ScAlO3 perovskite [Pnma], (100) slab, 10.4 Å thick film | WC (remark: doubtful: it includes the strain energy of another functional's geometry) | γ_surf 1.70 J m⁻²
monoclinic Cd2SnSi2O8 [C2/m], S_O (site 2 of 4), substituted fraction x = 1/16 | r2SCAN | energy of substitution 3.86 eV
monoclinic Ca5Pt2 [C2/c], (001) slab, 3.7 Å thick film | HSE06 | workfunction 2.76 eV
half-Heusler ZrNiGe | r2SCAN | electron band mass 0.71 mₑ
RhZn2Ga [P21/m], (010) surface, 6.2 Å film | r2SCAN | mean nearest-neighbour distance 2.568 Å | film thickness measured between the outermost atomic centers 4.854 Å | minimum nearest-neighbour distance 2.497 Å
TiRu5Al4 [P4/mmm], (110) surface, 6.4 Å film | PBEsol | DOS within ~0.2 eV of EF 1.091 states/eV per atom
rhombohedral NaBiZr2O6 [R3], Sn_Bi, substituted fraction x = 1/4 | LDA (remark: doubtful: it includes the strain energy of another functional's geometry) | energy of substitution 0.35 eV
hexagonal Mg3Pd [P63cm], v_Mg× (site 2 of 4), Pd-rich environment, 24 atoms per supercell | MACE-MPA-0 (machine-learned potential) | energy of formation 0.31 eV
tetragonal LaRu2Si2N [I4/mmm], (100) slab, 6.1 Å thick film | HSE06 | workfunction 4.34 eV
Y4N2STe2 [C2/m] | PET-OMat-S+D3(BJ) (machine-learned potential) | formation energy from the elements -1.82 eV atom⁻¹
tetragonal Ir4CoAl5 [P4/mmm], (110) slab, 6.3 Å thick film | HSE12s (remark: doubtful) | maximum site-projected spin moment 1.861 Bohr magnetons
tetragonal HfNbSn [I4/mmm] | r2SCAN | cell volume per atom 20.9 Å3/atom
tetragonal ordered Cs0.5Rb0.5HCl2 [I422], (100) slab, 7.2 Å thick film | SG4 | electron affinity 1.50 eV
cubic Nb9Mo7 [Pm-3m], Cr_Mo (site 2 of 3), substituted fraction x = 1/14 | r2SCAN | energy of substitution 0.83 eV
monoclinic Ge3SSeTe [Cm], (010) slab, 7.9 Å thick film | rev-vdW-DF2 (remark: doubtful: it includes the strain energy of another functional's geometry) | γ_surf 0.37 J m⁻²
monoclinic BeZnTe2 [Cm] | MACE-MPA-0 (machine-learned potential) | cell volume per atom 26.2 Å3/atom